First-principles data

| compound | case | method | remark | result |
|---|---|---|---|---|
| β-Si3N4(0001) surface with 6.0 NH2 and 6.0 NH groups per nm² | surface N atom (bonded to 2 H and Si, and to Hf of the adsorbate; 0.1 Å above the adsorbate-free surface's top heavy atom) beside the adsorbed product of the step N-Hf(NMe2)3* + NH3 → N-Hf(NH2)(NMe2)2* + HNMe2 (earlier: Hf(NMe2)4 binds at N-H and loses NMe2 as HNMe2), adsorbate coverage of 0.67 per nm² | HSE06 ΔSCF on r²SCAN+rVV10 geometries | its lab check passed, but had no case like this; the product may have lower forms | N 1s XPS binding energy referred to the vacuum level of the surface before adsorption and calibrated to a single measured peak 402.67 eV; N 1s relative binding energy (substrate line set to zero) 2.23 eV |
| am-SiO2 with a surface OH concentration of 4.1 per nm² | N atom (in a molecule with no bond to the surface; bonded to 3 C; accepting an H bond from O) of intact adsorbed NEt3, adsorbate coverage of 0.69 per nm² | HSE06 ΔSCF on r²SCAN+rVV10 geometries | its lab check passed, but had no case like this; one small patch, and a learned potential made the glass; the surface is metastable, as it has a lower form; at best metastable, as a reacted form is lower | N 1s XPS binding energy referred to the vacuum level of the surface before adsorption and calibrated to a single measured peak 404.89 eV |